* amorphous In-Ga-Zn-O (In:Ga:Zn = 2:1:2), Ga atom (neighbours O at 1.85, 1.85 and 1.87 Å; nearest metal Zn at 2.89 Å; 1.87 Å from the defect) with the most spin in its sphere at an O vacancy (charge +1; the missing O was bonded to 1 In, 1 Ga and 1 Zn; nearest metals Ga at 1.9 Å, Zn at 2.1 Å, Zn at 2.6 Å, In at 3.0 Å and Ga at 3.7 Å): LAK on r²SCAN geometries (remark: a learned potential made the glass; this form is never the stable one in HSE06) Ns↑ − Ns↓ in the atom's PAW sphere 0.085 electrons, p-projected spin density integrated over the atomic PAW sphere 0.102 electrons, d spin density integrated over the atom's PAW sphere 0.008 electrons
* gas-phase reaction AsH2(OH) → AsH2 + OH: r²SCAN-D4//PBE0-D3(BJ) (remark: not checked against measurements) enthalpy of bond dissociation at 298 K 309.1 kJ mol⁻¹
* the reaction CH3C(CH)N* + O* → CH3C(C)N* + OH* on Co(0001): optB88-vdW//rev-vdW-DF2 (remark: the same calculation in rev-vdW-DF2 missed its lab check) barrier height from the separately adsorbed reactants 1.28 eV
* InAl7N8 in Cm, C on Al's site, an ordered alloy, on the 4b site with 4 N neighbours at a mean 1.89 Å: HSE06 nearest-neighbour distance dNN of C (neighbour: N), charge +1 1.39 Å, C off-site displacement, q = +1 0.58 Å, nearest-neighbour distance dNN of C (neighbour: N), charge 0 1.45 Å, C off-site displacement, q = 0 0.66 Å, nearest-neighbour distance dNN of C (neighbour: N), charge -1 1.38 Å, C off-site displacement, q = -1 1.17 Å
* surface reaction TiF2(ads) + H(ads) → TiF(ads) + HF(ads) on Si/Ti-terminated Ti5Si3(0001): harmonic transition-state theory on r²SCAN+rVV10//rev-vdW-DF2 (remark: the same calculation in rev-vdW-DF2 missed its lab check on barriers; run without spin, with rev-vdW-DF2's change with spin added; the program warned about an electronic state) log10 of the forward rate coefficient in s⁻¹ per surface site at 200 °C, for unit coverages of the reactants -21.8, log10 of the forward rate coefficient in s⁻¹ per surface site at 300 °C, for unit coverages of the reactants -15.5, log10 of the forward rate coefficient in s⁻¹ per surface site at 400 °C, for unit coverages of the reactants -11.1, log10 of the reverse rate coefficient in s⁻¹ per surface site at 300 °C, for unit coverages of the reacting species 12.7
* diamond cubic Si in Fd-3m, Al on Si's site next to Au on Si's site, net spin 2 μB at charge 0 and 1 μB at charge -1: HISS (remark: the spin is unsure; such values missed their lab check) Eem^vert (e⁻ capture, initial q = 0) 0.52 eV, vertical optical ionization energy, electron to the conduction band, initial charge state -1 0.85 eV, vertical emission energy for radiative hole capture at charge state -1 0.57 eV, vertical hole photoionization energy of the defect in charge state 0 0.90 eV
* gas-phase reaction GeCl3(OiPr) → GeCl3(OH) + propene: PBE0-D3(BJ) (remark: not checked against measurements) ΔrH(298 K) 75.1 kJ mol⁻¹, ΔS(298 K, 1 bar) for the reaction 186 J/(mol K)
* protolytic elimination of HF from AlF3 + H2O2 to form Al(OOH)F2 in the gas phase: ωB97X-D3(BJ) Al-O distance (new bond, first product) 1.76 Å, Mayer's bond order for the new aluminum-oxygen bond in the first-listed product 1.42, Al Hirshfeld charge (first product) 0.72 e, newly formed H–F bond distance in product 2 0.93 Å, BO_Mayer(H–F) of the new bond in product 2 0.97
* otherwise clean Ge (001)-2×1 surface with −1.5% in-plane lattice strain, reaction BH2* → BH* + H* (decomposition of an adsorbed fragment; the group's H moves to a surface Ge atom that is three or more bonds from its site, and its B atom bonds to a surface Ge atom that is two bonds from its site) at the two atoms of one dimer (Ge-BH2 and Ge-H), periodic surface cell, 2.48 nm²: r²SCAN+rVV10 (remark: this method missed its lab check on barriers; a state with two lone dangling bonds may have a lower, spin-polarized form; the surface rearranged as it relaxed) energy barrier 1.91 eV, reverse barrier 1.45 eV
* Sc-doped rutile TiO2 with 2 Sc replacing Ti and 1 O vacancy per 16 formula units, lowest-energy arrangement identified, zero stress, space group P1, ideal rutile cell setting with a ≤ b: GGA-PBEsol (remark: not checked against measurements; the rutile cell can't hold a distortion that may lower it; the cell is polar, so this may be a frozen ferroelectric's response; undoped rutile TiO2 comes out much too soft; includes local shifts around the defects) ionic polarisation using formal charges 9.7 μC/cm²
* the reaction TiBr4* → TiBr3* + Br* on Si/Ti-terminated C54-TiSi2(131) (axes a < b < c): rev-vdW-DF2 (remark: this method missed its lab check; it probably has a faster way to split) activation energy from the adsorbed reactant 0.26 eV, TS energy vs. gas-phase reactant -3.30 eV
* gaseous SrS, name: strontium monosulfide: CCSD(T)//ωB97X-D3(BJ) (remark: not checked against measurements) vertical ionization potential 6.63 eV, adiabatic ionization energy 6.38 eV, VEA 1.10 eV, adiabatic electron affinity Eea 1.21 eV, VDE of the anion 1.21 eV
* intralayer Co interstitial in free-standing monolayer 2H-MoTe2: r²SCAN+rVV10 + SOC (remark: such values missed their lab check) ε(2+/+) − Ev -0.68 eV, Ec − ε(2+/+) 1.72 eV, absolute (+2/+1) transition level (vacuum level = 0) -5.62 eV, ε(+/0) − Ev 0.04 eV, Ec − ε(+/0) 1.00 eV, absolute (+1/0) transition level (vacuum level = 0) -4.91 eV
* ZnTe (zinc telluride) in F-43m, cubic, 1/2⟨110⟩{001} edge dislocation, b = 1/2⟨110⟩, line direction ⟨110⟩, slip plane (001), lowest-energy core found, periodic dislocation dipole, core separation 21 Å: dielectric-dependent r²SCAN hybrid on r²SCAN geometries (remark: not checked against measurements; the crystal between the cell's cores is strongly sheared) dislocation line energy (core + elastic), average of the Te and Zn cores 0.919 eV/Å
* CH2CCH2 adsorbed on Si-terminated IrSi(011) (axes b < a < c): rev-vdW-DF2 (remark: this method missed its lab check) adsorption energy (negative values indicate binding) -1.90 eV, formation energy referenced to gas-phase CH4 and H2 2.81 eV
* β-Si3N4(0001) with NH2 and NH coverages of 6.0 and 6.0 nm⁻², band of the antisymmetric deformation of CH3 bonded to N (8 modes per cell) at the reacting site after the step N-H* + HfCp(NMe2)3 → N-Hf(C5H5)(NMe2)2* + HNMe2, supercell cross-section 1.5 nm²: r²SCAN+rVV10 (remark: such values missed their lab check in r2SCAN+rVV10; the product may have lower forms) mean harmonic wavenumber weighted by IR intensity 1482 cm⁻¹, harmonic frequency with H replaced by D 1066 cm⁻¹